Simulation summary

Calculations on a Cu_Ga center in alpha-GaN (total magnetic moment 2 μB for q = 0 and 1 μB for q = -1) with HSE06 + one-dimensional multiphonon theory (remark: the carrier changes its orbital on the way; from an extrapolated curve; other routes probably dominate; such values missed their lab check badly, and real capture can be far faster) yield a direct multiphonon hole capture cross-section at 300 K, charge state -1 of 1.8e-15 cm², a direct multiphonon hole capture cross-section at 150 K, charge state -1 of 1.7e-15 cm², a direct multiphonon hole capture cross-section at 450 K, charge state -1 of 2.6e-15 cm², a direct multiphonon hole capture coefficient at 300 K for the defect in charge state -1 of 1.8e-08 cm³/s and a local Arrhenius activation energy of the cross-section for capturing a hole at charge -1, near 300 K of 0.02 eV.

Calculations on a Hᵢ center in α-quartz SiO₂ (space group No. 154) (total magnetic moment 1 μB for q = 0 and 0 μB for q = -1) with DD-r2SCAN + one-dimensional multiphonon theory with HSE06 coupling (remark: one charge is never the lowest (negative U); near or past the s-wave limit, so it only shows fast capture; depends on where the coupling is taken; such values missed their lab check badly, and real capture can be far faster) yield a direct non-radiative multiphonon capture cross-section for electrons at 300 K, defect initially in charge state 0 of 8.8e-17 cm².

With DD-r2SCAN + one-dimensional multiphonon theory with HSE06 coupling, we obtain for an As_N center in beta-Si₃N₄ (space group No. 176) (N sublattice position coordinated by 3 Si atoms, mean separation 1.74 Å, total spin magnetization 1 μB (charge state -1), 0 μB (charge state -2), metastable state of the -1 defect) (remark: one charge is never the lowest (negative U); depends on where the coupling is taken; such values missed their lab check badly, and real capture can be far faster) a direct non-radiative multiphonon capture cross-section for electrons at 300 K, defect initially in charge state -1 of 1.6e-21 cm².

Calculations on a P_O center in monoclinic HfO₂ (space group No. 14) (O sublattice position coordinated by 4 Hf atoms, mean separation 2.20 Å, total spin magnetization 1 μB (charge state +4), 0 μB (charge state +3)) with r2SCAN + one-dimensional multiphonon theory with HSE06 coupling (remark: it has rearranged away from the named sites; one charge is never the lowest (negative U); the host also self-traps holes; the repulsion is overstated; such values missed their lab check badly, and real capture can be far faster) yield a direct multiphonon hole capture cross-section at 300 K, charge state +3 of 1.5e-22 cm².

Calculations on interstitial O in 4H-SiC (space group P63mc) (net spin 1 μB at charge +1 and 0 μB at charge 0, in a metastable form at charge 0) with HISS + one-dimensional multiphonon theory with HSE06 coupling (remark: the carrier changes its orbital on the way; from an extrapolated curve; such values missed their lab check badly, and real capture can be far faster) yield a direct multiphonon hole capture cross-section at 300 K, charge state 0 of 2.5e-16 cm².

Calculations on a Hᵢ center in cubic diamond (C) (total magnetic moment 0 μB for q = +1 and 1 μB for q = 0) with HSE06 + one-dimensional multiphonon theory (remark: from an extrapolated curve; other routes probably dominate; such values missed their lab check badly, and real capture can be far faster) yield a direct non-radiative multiphonon capture cross-section for electrons at 300 K, defect initially in charge state +1 of 7.6e-21 cm², a direct non-radiative multiphonon capture cross-section for electrons at 150 K, defect initially in charge state +1 of 5.9e-21 cm², a direct non-radiative multiphonon capture cross-section for electrons at 450 K, defect initially in charge state +1 of 2.9e-20 cm², an electron capture coefficient Cn at 300 K by direct multiphonon capture, initial charge state +1 of 1.3e-13 cm³/s and an apparent activation energy for thermally activated electron capture, from σn(T) near 300 K, capture at charge +1 of 0.05 eV.

Calculations on an As_O center in beta-Ga₂O₃ (O sublattice position coordinated by 3 Ga atoms, mean separation 1.87 Å, total spin magnetization 1 μB (charge state +2), 0 μB (charge state +1), metastable state of the +2 defect) with DD-r2SCAN + one-dimensional multiphonon theory with HSE06 coupling (remark: one charge is never the lowest (negative U); from an extrapolated curve; other routes probably dominate; depends on where the coupling is taken; such values missed their lab check badly, and real capture can be far faster) yield a direct non-radiative multiphonon capture cross-section for electrons at 300 K, defect initially in charge state +2 of 1.2e-24 cm².

With HISS + one-dimensional multiphonon theory with HSE06 coupling, we obtain for a V_In center in InGaZnO₄ (space group No. 10) (cations ordered, In site, first shell of 6 O with mean distance 2.19 Å, m_tot = 1 μB at q = -2 and 0 μB at q = -3) (remark: from an extrapolated curve; near or past the s-wave limit, so it only shows fast capture; such values missed their lab check badly, and real capture can be far faster) a direct multiphonon hole capture cross-section at 300 K, charge state -3 of 9e-15 cm².

With DD-r2SCAN + one-dimensional multiphonon theory with HSE06 coupling, we obtain for Hᵢ–C_Si in Si-I (total magnetic moment 0 μB for q = +1 and 1 μB for q = 0) (remark: such values missed their lab check badly, and real capture can be far faster) a direct multiphonon hole capture cross-section at 300 K, charge state 0 of 1.3e-15 cm².